Simulation summary

Zr4Bi3 (space group No. 220), Sb_Bi, 1 in 12 by TM (remark: doubtful: it includes the strain energy of another functional's geometry) -> ΔE_sub -0.89 eV
Pd3NiSi4 (space group No. 6), Zn_Si (site 2 of 4), 1 in 16 by HSE06 -> density of electronic states g(E) within roughly 0.4 eV on either side of the Fermi level 0.204 states/eV per atom
L21 UNi2In(110) slab, 6.8 Å film by PBEsol -> density of electronic states g(E) within roughly 0.2 eV on either side of the Fermi level 1.810 states/eV per atom, DOS spin polarization near E_F 60.09 %, maximum spin magnetic moment on a single atom 1.981 Bohr magnetons
Ca2LaZn3(110) slab (space group No. 123), 10.2 Å film by PBEsol -> calculated VBM–CBM gap 0.00 eV
RhNiAl2(110) slab (space group No. 225), 16.6 Å film by r2SCAN -> electron work function 4.91 eV
Tl2ZrF6(10-10) slab (space group No. 164), 10.5 Å film by r2SCAN -> valence band maximum below the vacuum level 7.51 eV
NaRhSe2 (space group R-3m), (11-20) surface, 5.7 Å film by r2SCAN -> mean NN distance 2.571 Å, film thickness (nucleus to nucleus) 4.327 Å, shortest interatomic distance 2.410 Å
Ni3InC (space group No. 166), N_C, 1 in 7 by rev-vdW-DF2 -> density of electronic states g(E) within roughly 0.4 eV on either side of the Fermi level 0.507 states/eV per atom